We ran GGA-PBEsol on the (011) surface plane of orthorhombic Ni2Y6Li [Immm] (no spin) and found that its work function is 2.99 eV.
When the (11-20) surface plane of hexagonal hafnium (Hf) [P6/mmm] is calculated with r2SCAN meta-GGA, the surface energy is 2.06 J/m2.
When orthorhombic Ti2HfN4 [Cmcm] (gap: HSE06, wavelength: 193, period: 100, width: 30, height: 150) is calculated with an index that was given by hand (remark: with an index that was given by hand), the wire-grid extinction ratio at 193 nm is 24.4 dB, the wire-grid transmittance at 193 nm is 28 %, the film's refractive index n at 193 nm is 1.87 and the film's extinction coefficient k at 193 nm is 1.74.
We ran r2SCAN+rVV10 on orthorhombic Pb3TlSe4 [Cmmm] and found that its density is 8.32 g/cm³, its energy above competing phases is 25 meV/atom, its cohesive energy is 3.38 eV/atom and its states at Fermi level is 0.39 per eV per atom.
We ran r2SCAN meta-GGA on orthorhombic Ti3GeO8 [Cmmm] and found that its electronic permittivity is 6.24, its lowest optical vibration at Γ is -107 cm⁻¹ and its highest vibration at Γ, with the longitudinal shift is 817 cm⁻¹.
When cubic Cr4SiS8 [F-43m] is calculated with r2SCAN+U, the shear modulus is 37 GPa and the Young's modulus is 95 GPa.
We ran HSE06 hybrid DFT on spinel sodium tungstate and found that its lattice thermal conductivity along a at 300 K by the Boltzmann equation in HSE06 is 1.74 W/(m K), its lattice thermal conductivity along b at 300 K by the Boltzmann equation in HSE06 is 1.74 W/(m K), its lattice thermal conductivity along c at 300 K by the Boltzmann equation in HSE06 is 1.74 W/(m K), its free path beyond which half of the heat is carried at 300 K by the Boltzmann equation in HSE06 is 8.5 nm, its mean lattice thermal conductivity with one isotope of each element at 300 K by the Boltzmann equation in HSE06 is 1.77 W/(m K) and its share of the heat-carrying phonons' scattering that is by four-phonon collisions at 300 K by the Boltzmann equation in HSE06 is 14.0 %.
We ran r2SCAN+rVV10 on ThOTe [P4/nmm] and found that its lattice thermal conductivity in its best direction at 300 K by the Boltzmann equation in r2SCAN is 6.79 W/(m K).
We ran HSE06 hybrid DFT on InGaS3 [P61] (carriers: holes) and found that its hole mass in HSE06 without spin-orbit coupling, in the lightest direction is 1.64 mₑ, its hole mass in HSE06 without spin-orbit coupling, in the heaviest direction is 4.73 mₑ, its assured density-of-states mass of the holes in HSE06 without spin-orbit coupling is 6.02 mₑ, its complexity factor of the holes in HSE06 without spin-orbit coupling is 3.7, its assured complexity factor of the holes in HSE06 without spin-orbit coupling is 3.5 and its least vertical distance from the holes' band to the next, near its edge, in HSE06 without spin-orbit coupling is 0.00 eV.
When alpha-manganese molybdate [C2/m] is calculated with HSE06 hybrid DFT, the calculated least direct gap is 3.81 eV, the density is 4.12 g/cm³ and the energy above competing phases is -101 meV/atom. In experiments on it, the density is 4.05 g/cm³ (α, 297 K, pycnometry).
We ran Boltzmann equation in the hybrid HSE06 on cubic GeSi7 [P-43m] and found that its ratio of the best direction's lattice thermal conductivity to the worst's at 300 K by the Boltzmann equation in HSE06 is 1.00, its lattice thermal conductivity in its worst direction at 300 K by the Boltzmann equation in HSE06 is 70.88 W/(m K), its mean width of the phonons, as a share of their frequency, in HSE06 at 300 K is 0.3 % and its mean lattice thermal conductivity at 300 K by the Boltzmann equation in HSE06 is 70.88 W/(m K).
We ran r2SCAN meta-GGA on hexagonal AlMnSm3S7 [P63] (remark: 4f levels left out) and found that its calculated band gap is 1.86 eV.